Computed values

scalar-relativistic PBE0 run on isolated neutral V–Cs atom pair, head-on impact, CM-frame energies, lowest electronic state obtained (remark: not checked against measurements) finished: minimum interatomic separation R_min in a collision at 1000 eV = 0.616 Å, minimum interatomic separation R_min in a collision at 3000 eV = 0.4368 Å
scalar-relativistic ωB97M-V run on an isolated pair of neutral Ni and La atoms, lowest electronic state found, head-on collision, by centre-of-mass energy (remark: not checked against measurements) finished: minimum interatomic separation R_min in a collision at 1000 eV = 0.635 Å, minimum interatomic separation R_min in a collision at 3000 eV = 0.4554 Å
scalar-relativistic CCSD(T) run on an isolated pair of neutral Cr and In atoms, lowest electronic state found, head-on collision, by centre-of-mass energy (remark: not checked against measurements; less sure, as one determinant describes the pair poorly) finished: minimum interatomic separation R_min in a collision at 100 eV = 1.104 Å
scalar-relativistic CCSD(T) run on isolated neutral Be–Pb atom pair, head-on impact, CM-frame energies, lowest electronic state obtained (remark: not checked against measurements) finished: minimum interatomic separation R_min in a collision at 300 eV = 0.623 Å, minimum interatomic separation R_min in a collision at 1000 eV = 0.4068 Å
scalar-relativistic ωB97M-V run on isolated neutral Cl–Lu atom pair, head-on impact, CM-frame energies, lowest electronic state obtained (remark: not checked against measurements) finished: minimum interatomic separation R_min in a collision at 1 eV = 1.739 Å, minimum interatomic separation R_min in a collision at 3 eV = 1.683 Å, minimum interatomic separation R_min in a collision at 10 eV = 1.546 Å, minimum interatomic separation R_min in a collision at 30 eV = 1.338 Å, minimum interatomic separation R_min in a collision at 100 eV = 1.057 Å, minimum interatomic separation R_min in a collision at 300 eV = 0.817 Å
scalar-relativistic LDA run on isolated neutral C–Tl atom pair, head-on impact, CM-frame energies, lowest electronic state obtained (remark: not checked against measurements; lacks spin-orbit coupling, which matters here) finished: minimum interatomic separation R_min in a collision at 1 eV = 1.561 Å, minimum interatomic separation R_min in a collision at 3 eV = 1.483 Å, minimum interatomic separation R_min in a collision at 10 eV = 1.327 Å, minimum interatomic separation R_min in a collision at 30 eV = 1.127 Å, minimum interatomic separation R_min in a collision at 100 eV = 0.881 Å
scalar-relativistic MP2 run on isolated neutral Tc–Hf atom pair, head-on impact, CM-frame energies, lowest electronic state obtained (remark: not checked against measurements) finished: minimum interatomic separation R_min in a collision at 300 eV = 0.927 Å, minimum interatomic separation R_min in a collision at 1000 eV = 0.704 Å, minimum interatomic separation R_min in a collision at 3000 eV = 0.521 Å
scalar-relativistic r2SCAN run on isolated neutral As–Te atom pair, head-on impact, CM-frame energies, lowest electronic state obtained (remark: not checked against measurements) finished: minimum interatomic separation R_min in a collision at 1000 eV = 0.665 Å, minimum interatomic separation R_min in a collision at 3000 eV = 0.4701 Å
scalar-relativistic Hartree-Fock run on isolated neutral Ti–W atom pair, head-on impact, CM-frame energies, lowest electronic state obtained (remark: not checked against measurements; lacks spin-orbit coupling, which matters here) finished: minimum interatomic separation R_min in a collision at 10 eV = 1.590 Å, minimum interatomic separation R_min in a collision at 30 eV = 1.325 Å, minimum interatomic separation R_min in a collision at 100 eV = 1.062 Å
scalar-relativistic CCSD(T) run on isolated neutral Ru–Xe atom pair, head-on impact, CM-frame energies, lowest electronic state obtained (remark: not checked against measurements) finished: minimum interatomic separation R_min in a collision at 3000 eV = 0.518 Å
scalar-relativistic LDA run on isolated neutral Nb–Te atom pair, head-on impact, CM-frame energies, lowest electronic state obtained (remark: not checked against measurements) finished: minimum interatomic separation R_min in a collision at 1 eV = 1.902 Å, minimum interatomic separation R_min in a collision at 3 eV = 1.848 Å, minimum interatomic separation R_min in a collision at 10 eV = 1.714 Å, minimum interatomic separation R_min in a collision at 30 eV = 1.514 Å, minimum interatomic separation R_min in a collision at 100 eV = 1.225 Å, minimum interatomic separation R_min in a collision at 300 eV = 0.955 Å
scalar-relativistic PBE0 run on isolated neutral Cl–Tl atom pair, head-on impact, CM-frame energies, lowest electronic state obtained (remark: not checked against measurements) finished: minimum interatomic separation R_min in a collision at 300 eV = 0.858 Å, minimum interatomic separation R_min in a collision at 1000 eV = 0.619 Å, minimum interatomic separation R_min in a collision at 3000 eV = 0.4331 Å
scalar-relativistic ωB97M-V run on an isolated pair of neutral C and Ir atoms, lowest electronic state found, head-on collision, by centre-of-mass energy (remark: not checked against measurements; lacks spin-orbit coupling, which matters here) finished: minimum interatomic separation R_min in a collision at 1 eV = 1.265 Å, minimum interatomic separation R_min in a collision at 3 eV = 1.233 Å, minimum interatomic separation R_min in a collision at 10 eV = 1.152 Å, minimum interatomic separation R_min in a collision at 30 eV = 1.023 Å, minimum interatomic separation R_min in a collision at 100 eV = 0.835 Å
scalar-relativistic PBE0 run on isolated neutral Ba–Au atom pair, head-on impact, CM-frame energies, lowest electronic state obtained (remark: not checked against measurements) finished: minimum interatomic separation R_min in a collision at 1 eV = 2.093 Å, minimum interatomic separation R_min in a collision at 3 eV = 1.990 Å, minimum interatomic separation R_min in a collision at 10 eV = 1.792 Å, minimum interatomic separation R_min in a collision at 30 eV = 1.555 Å, minimum interatomic separation R_min in a collision at 100 eV = 1.279 Å, minimum interatomic separation R_min in a collision at 300 eV = 1.035 Å
scalar-relativistic Hartree-Fock run on isolated neutral Cd–I atom pair, head-on impact, CM-frame energies, lowest electronic state obtained (remark: not checked against measurements) finished: minimum interatomic separation R_min in a collision at 1 eV = 2.181 Å, minimum interatomic separation R_min in a collision at 3 eV = 2.045 Å, minimum interatomic separation R_min in a collision at 10 eV = 1.810 Å, minimum interatomic separation R_min in a collision at 30 eV = 1.545 Å, minimum interatomic separation R_min in a collision at 100 eV = 1.250 Å, minimum interatomic separation R_min in a collision at 300 eV = 1.000 Å
scalar-relativistic ωB97M-V run on isolated neutral Fe–Sb atom pair, head-on impact, CM-frame energies, lowest electronic state obtained (remark: not checked against measurements) finished: minimum interatomic separation R_min in a collision at 1 eV = 1.955 Å, minimum interatomic separation R_min in a collision at 3 eV = 1.833 Å, minimum interatomic separation R_min in a collision at 10 eV = 1.624 Å, minimum interatomic separation R_min in a collision at 30 eV = 1.389 Å, minimum interatomic separation R_min in a collision at 100 eV = 1.109 Å, minimum interatomic separation R_min in a collision at 300 eV = 0.859 Å